Calculated properties

Compound & Space group & System & Theory & Remark & Result \\
\hline
In3BiPt & Cm & - & r2SCAN & doubtful: the cell and its end members may not have kept one structure & alloy formation enthalpy from the P-3m1 parent compounds In3Bi2 and In3Pt2 13.12 meV/atom \\
InAl5P4Sb2 & P3m1 & - & PBEsol & - & bulk modulus 68 GPa \\
Bi2O2Se & I4/mmm & uniaxial strain ∥ [001]: +0.5% & r2SCAN & without LO-TO splitting & highest phonon wavenumber at q = 0 (without LO–TO splitting) 434 cm^-1 \\
Rb2Au2HfS4 & C222 & - & PBEsol & - & atomic volume 25.8 Å³/atom \\